DFT results

1. SrPbSiS₄ [P2₁/m, No. 11]: r²SCAN+rVV10 formation energy -1.29 eV per atom
2. Hf₃Zn₇Al₂ [R-3m, No. 166]: DFT-r2SCAN mean Bader basin volume (Hf) 17.1 Å³, mean Bader basin volume (Zn) 16.1 Å³, mean Bader basin volume (Al) 12.8 Å³
3. TaFeRu₂ [P4/mmm, No. 123]: DFT-r2SCAN mean interband ε2 from 800 to 2500 nm 26
4. NbMnB₄ [P6/mmm, No. 191]: DFT-r2SCAN colour CIELAB (L*) 78, colour CIELAB (a*) 1, colour CIELAB (b*) 6, colour CIELAB (C*) 6
5. Ba3Au4Sb4 [C2/m]: r²SCAN+rVV10 absorption of a small sphere in water (400 to 700 nm) 16 μm²/μm³, absorption of a small sphere in water (700 to 1350 nm) 4.7 μm²/μm³
6. LiPb₂BiSe₄ [P2/m, No. 10]: DFT-HSE06 calculated least direct gap 0.38 eV, calculated band gap with spin-orbit coupling 0.12 eV, calculated least direct gap with spin-orbit coupling 0.51 eV
7. TiTaPd [P4/nmm, No. 129]: DFT-r2SCAN absorption of a small sphere in water (400 to 700 nm) 12 μm²/μm³, absorption of a small sphere in water (700 to 1350 nm) 4.5 μm²/μm³
8. Ca(OH)I·4H₂O [P-1, No. 2]: DFT-HSE06 calculated least direct gap 4.43 eV, calculated band gap with spin-orbit coupling 4.29 eV, calculated least direct gap with spin-orbit coupling 4.29 eV
9. La2RuZn6 [C2/m]: DFT-r2SCAN nearest neighbours (Ru–Zn) 2.54 Å, nearest neighbours (La–Zn) 3.08 Å
10. Cs₃Sr₂UO₆ [C2/m, No. 12]: r²SCAN+U shifted to the HSE06 gap onset of direct absorption at 1 per μm 3.93 eV, calculated onset above band gap 0.99 eV, onset of direct absorption at 10 per μm 5.46 eV, direct absorption at 589 nm 0.00 per μm, efficiency of an ideal solar cell 0.5 μm thick by direct absorption 1.2 %
11. CaGa4S7 [Pmn21]: r²SCAN+SOC r2SCAN gap with the coupling 3.18 eV
12. MnFe₂Ir₅ [Pbam, No. 55]: DFT-r2SCAN largest spin moment within a sphere 3.47 μB, mean spin splitting in the top 1 eV of filled states 0.037 eV, mean spin splitting in the bottom 1 eV of empty states 0.036 eV, largest spin polarisation of a current 9 %, best other order less best altermagnet 15 meV per magnetic atom